Computed values

Compound	Symmetry	Case	Theory	Remark	γ_surf [J/m^2]
(11-20) FeCo7 surface	#187	3.7 Å thick film	PET-OMat-S (machine-learned potential)	-	2.54
(110) germanium ditelluride surface	#122	20.5 Å thick film	DFT (r2SCAN)	doubtful: it includes the strain energy of another functional's geometry	0.38
MoRuGe	P-6m2	(11-20) surface, 10.5 Å film	optPBE-vdW	doubtful: it includes the strain energy of another functional's geometry	2.20
(10-10) Pd5Zn surface	#189	8.2 Å thick film	DFT (LDA)	doubtful: it includes the strain energy of another functional's geometry	2.33
(110) CrMnAl2 surface	#99	10.2 Å thick film	hybrid DFT (HSE06)	doubtful: it includes the strain energy of another functional's geometry	2.00
(010) In5P4Sb surface	#8	6.4 Å thick film	DFT (PBEsol)	-	0.64
Sr2CdO3	P-3m1	(10-10) surface, 15.4 Å film	DFT (r2SCAN)	doubtful: the cells may differ in a second way, such as a distortion that only some of them made, so their differences needn't come from the stated change	1.37
(100) Au2Ag3 surface	#43	9.7 Å thick film	hybrid DFT (HSE06)	doubtful: it includes the strain energy of another functional's geometry	0.66
(010) MgPdF4 surface	#65	13.3 Å thick film	DFT (r2SCAN)	-	0.17
(010) Sc5Se4S surface	#71	5.3 Å thick film	DFT (PBEsol)	-	0.41
(100) TiGeO4 surface	#12	4.7 Å thick film	rigid-ion Morse (force field)	doubtful	1.40
Cs5HBr4	I4/mmm	(110) surface, 10.7 Å film	r²SCAN+D3(BJ)+SOC	doubtful: it includes the strain energy of another functional's geometry	0.13